Simulation summary

* Bi<sub>2</sub>Sb<sub>4</sub>Te<sub>9</sub> (P3m1), Sn substitutional on Sb (site 2 of 4), 1 in 12: r2SCAN+D3(BJ) substitution energy -0.1 eV
* WTi<sub>3</sub>C<sub>4</sub> (I4/mmm), Re substitutional on W, 1 in 4: r²SCAN density of states within about 0.4 eV of the Fermi level 0.272 states/eV per atom
* cubic calcium metasilicate perovskite: HSE06 shear modulus (Hill average) 169.8 GPa, Young's modulus (Hill average) 413.4 GPa, elastic constant C11 391.2 GPa, elastic constant C12 169.7 GPa, elastic constant C44 226.2 GPa, Poisson's ratio (Hill average) 0.217
* ScInSi<sub>2</sub>O<sub>7</sub> (C2): MACE-MPA-0 (machine-learned potential) energy of formation -2.9 eV/atom
* (100) Cu<sub>5</sub>Al<sub>2</sub>Si surface (I4/mmm), 9.4 Å film: r2SCAN+D4 (remark: doubtful) density of states within about 0.2 eV of the Fermi level 0.371 states/eV per atom
* Ti<sub>4</sub>CrN<sub>4</sub> (I4/m): PBEsol+DMFT largest lasting moment of a d shell in the paramagnet 0.904 μB, largest instantaneous moment of a d shell 2.156 μB, mass enhancement of the quasiparticles 1.619
* monoclinic Cu<sub>2</sub>SiS<sub>3</sub>, B substitutional on Si, 1 in 6: PBEsol substitution energy 0.8 eV
* (10-11) Ti<sub>3</sub>Nb<sub>2</sub>Al<sub>2</sub> surface (R-3m), 7.6 Å film: r²SCAN work function 3.6 eV